Task: estimate the PET-OMAD-S+D3(BJ) (machine-learned potential) result for CsNaPdI2Br4 in I-4m2, No. 119 (at 3 GPa).
Answer: volume per atom 27.5 A^3/atom

Q: What does DFT (PBEsol) give for silicon(IV) oxide (SiO2) in Ima2, No. 46 (+0.8% biaxial strain in the (001) plane) (remark: doubtful)?
A: The a is 9.901 Å, the lattice parameter b is 8.713 Å and the length of lattice vector c is 5.152 Å.